DFT results

Crystal; Space group; Case; Functional; Remark; Binding energy (positive if they attract) [eV]
cubic Cu; #225; substitutional Mo-S pair (both on Cu sites), 108-site supercell, 2.38 Å apart, on lattice sites 2.53 Å apart, sharing 4 host neighbours; PBEsol on rescaled r²SCAN geometries; "the same calculation in r2SCAN missed its lab check on indium's pairs in Cu and Ag; the interaction reaches far, so further shells and periodic images may matter"; 0.340